Calculated properties

| compound | case | method | average Z*_Born(Ca) [e] | average Z*_Born(Zr) [e] | average Z*_Born(O) [e] |
|---|---|---|---|---|---|
| polar orthorhombic ZrO2 (space group 29) with cation-site Ca at 3.12% and compensating O vacancies on 1.56% of the O sublattice | (001) film, equibiaxial strain 0%, one SQS realization, cell contents Zr31CaO63 | r2SCAN+rVV10 | 2.55 | 5.34 | -2.67 |